{"compound": "clean NiSi(010) (Pnma setting, b the shortest axis)", "system": "surface Si atom (bonded to 4 Ni, and to C of the adsorbate; level with the adsorbate-free surface's top heavy atom) beside reacted CF3 (split into CF2 (on Si) and F (on Si)), surface concentration Γ = 0.89 nm⁻²", "method": "r2SCAN+rVV10", "remark": "the thin slab distorts; the surface is metastable, as it has a lower form; other products may be lower", "Si-Ni bond length (min) [angstrom]": 2.31, "longest Si–Ni bond length [angstrom]": 2.36, "surface–adsorbate Si–C bond length [angstrom]": 1.99}